Simulation summary

wurtzite AlN (P63mc), Hf on Al's site next to S on N's site, charge +1, spin 1/2, about Cs symmetry
functional: PBEsol on HSE06 geometries
total aluminum spin population: 0.25 electrons
total hafnium spin population: 0.45 electrons
total nitrogen spin population: 0.22 electrons
total sulfur spin population: 0.08 electrons

corundum (aluminium oxide), F_O–Cl_O center, -1 charge state, S = 1/2, symmetry close to C1
functional: DFT-HSE06
remark: this charge is never the stable one
total aluminum spin population: 0.69 electrons
total chlorine spin population: 0.02 electrons
total fluorine spin population: 0.05 electrons
total oxygen spin population: 0.24 electrons